Computed values

PBEsol run on Ru(0001) + 1/4 ML O (hcp hollows, 2×2), band of the symmetric N-C stretch of CH3 bonded to N (one mode per cell) at the reacting site after the step SiMe3(NMe2) → SiMe3* + NMe2*, lateral cell size 1.0 nm² (remark: not checked against measurements; the product may have lower forms) finished: IR band intensity per simulation cell (electric field along the surface normal) = 4.4 km/mol
HSE06 run on zinc-blende InP (F-43m, No. 216), sodium dopant on an indium site (NaIn), charge -1, spin 1/2, about C3v symmetry, nucleus: In with 4 P at 2.55 to 2.57 Å, 2.56 Å from the atom with the most spin, mean of 3 alike finished: local spin population from Voronoi analysis = -0.005 electrons, N_s↑ − N_s↓ in the atom's PAW sphere = -0.005 electrons, N_p↑ − N_p↓ in the atom's PAW sphere = -0.012 electrons, integrated d spin density inside the atomic PAW sphere = 0.009 electrons
DD-PBE0 on HSE06 geometries run on alpha-Al2O3 (R-3c), interstitial Mo, charge +1, spin 1/2, about Ci symmetry, nucleus: Al with 6 O at 1.80 to 2.17 Å and 1 Mo at 2.26 Å, 2.26 Å from the atom with the most spin, mean of 2 alike (remark: the isotropic part lacks core polarization) finished: isotropic hyperfine parameter a for ²⁷Al = -24.2 MHz, b(²⁷Al) = (A_∥ − A_iso)/2 = 0.71 MHz
RPBE on r²SCAN geometries run on RhSi (Pnma, No. 62), vacancy-mediated indium diffusion, replacing silicon, paired with a silicon vacancy, b the shortest and c the longest axis (remark: the same calculation in r2SCAN missed its lab check) finished: Q at fixed vacancy concentration = 0.87 eV
r²SCAN molecular dynamics run on hydroxylated monoclinic HfO2(-111), with 2.3 terminal OH and 2.3 bridging OH per nm², after adding 6.1 HF per nm², one impact of a neutral 25 eV Ar atom, incident along the normal, aimed at a point 0.1 Å from the highest Hf atom, on a line that passes 1.56 Å from H 0.9 Å above the top and 1.62 Å from H 0.8 Å above the top, slab at 0 K, depths below the host's highest atom, negative above it (remark: one trajectory, not a mean) finished: distance from the projectile to the nearest atom at 1.2 fs = 3.00 Å, distance from the projectile to the nearest atom at 7.1 fs = 2.47 Å, distance from the projectile to the nearest atom at 13 fs = 2.04 Å, distance from the projectile to the nearest atom at 19 fs = 1.74 Å, distance from the projectile to the nearest atom at 22.9 fs = 1.59 Å, distance from the projectile to the nearest atom at 28.7 fs = 1.75 Å
TASK on r²SCAN geometries run on heavily doped InSb (F-43m) with 6.25% substitution of In by Ge ([Ge] = 9.0×10²⁰ cm⁻³), periodic impurity array (q = 0), undoped r2SCAN+rVV10 latt. params., w/o SOC (remark: not checked against measurements; the sampled k-points may miss some valleys) finished: E_F relative to the CB edge (undoped host, equal number of excess electrons, jellium countercharge) = 1.116 eV
RPBE//rev-vdW-DF2 run on SiCl4* dissociation to SiCl3* + Cl* over Cl-precovered (4.8 nm⁻²), Si-terminated tetragonal WSi2(112), simulation cell of 1.24 nm² in the surface plane (remark: the barrier may be too high, as the path starts above the reactants' lowest state; the surface itself rearranges; the layer rearranges into a higher form than its reference, and a lower one may exist; the reactant is unbound in this method, so this means little) finished: forward barrier E_a,fwd, referenced to the adsorbed reactant = 2.99 eV
harmonic transition-state theory on rev-vdW-DF2 run on the reaction Rh(CH2CHCHCH2)(Cp)* + O* → Rh(CH2CHCHCH)(Cp)* + OH* on Rh(100) (remark: this method missed its lab check on barriers; an adsorbate's ring lies on the surface, and has nearly left its metal) finished: log10 of the forward reaction rate per site in s⁻¹ at unit coverages and 200 °C = 1.1, log10 of the forward reaction rate per site in s⁻¹ at unit coverages and 300 °C = 3.0, log10 of the forward reaction rate per site in s⁻¹ at unit coverages and 400 °C = 4.3, common logarithm of the rate constant of the back reaction in s⁻¹ per site, at 300 °C and unit coverages = 0.4
r2SCAN run on regular Si-Si bond near the SiO2/strained-Si0.5Ge0.5(001) interface (lattice-matched in plane to Si), 1.6 Å into the Si0.5Ge0.5 from interface 1, total charge 0, reaction: Si-Si + HCl → Si-Cl + H-Si (remark: one path at one site in one model; more than one step, with one saddle converged; not checked against measurements) finished: TS energy referenced to the separated reactants, neutral site and gas-phase HCl = 1.85 eV
r²SCAN on HSE06 geometries run on bixbyite In2O3 (Ia-3), Mo on In's site, charge +2, spin 1/2, on the In site with 6 O at a mean 2.19 Å, about C2 symmetry, nucleus: In with 6 O at 2.16 to 2.31 Å, 3.82 Å from the atom with the most spin, mean of 2 alike finished: NQCC of ¹¹⁵In = 163 MHz, local spin population from Voronoi analysis = 0.001 electrons
rev-vdW-DF2 run on SiH3 on Si-terminated CoSi2(111) pre-covered with 3.4 EtCp nm⁻², simulation cell of 1.49 nm² in the surface plane (remark: this method missed its lab check on clean surfaces; the surface itself rearranges; the layer has a lower arrangement that the search missed) finished: energy of formation from SiH4(g) and H2(g) = -0.64 eV
DD-PBE0 on HSE06 geometries run on MgO (Fm-3m, No. 225), titanium dopant on a magnesium site (TiMg), charge +1, spin 1/2, about D4h symmetry, nucleus: Ti with 6 O at 2.01 to 2.09 Å, part of the defect and with the most spin (remark: not checked against measurements) finished: quadrupole coupling constant eQV_zz/h for titanium-47 = 36.7 MHz